First-principles data

## diamond-cubic germanium in Fd3̄m, Nb_Ge defect
DD-RSH-CAM results
Nb–Ge nearest-neighbour bond length for charge -2: 2.70 Å
off-centre displacement of the Nb atom at charge -2: 1.22 Å